First-principles data

formula & symmetry & case & functional & remark & result & measured \\
\hline
ZnSnBr6 & - & ultrathin sheet, isotropic in-plane strain of +2% & r2SCAN & - & ionization energy 7.5 eV & - \\
t-hafnium dioxide & - & (001)-plane biaxial strain: +0.8% & PBE0@PBE & - & calculated E_g (direct) 7.255 eV & unstrained HfO2 (phase not stated): smallest direct gap 5.9 eV \\
HfNiSi2 & Pmn2_1, orthorhombic & uniaxial [100] strain of +1.5% & PBE & - & near-Fermi-level density of states (DOS, window half-width ≈ 0.2 eV) 0.290 states/eV per atom; energy difference ΔE with respect to the unstrained lattice 1.555 meV atom⁻¹; uniaxial normal stress (compression negative) 2.482 GPa & - \\
BiInSe3 & - & ultrathin sheet & SCAN & doubtful & conduction band minimum below the vacuum level 4.6 eV & - \\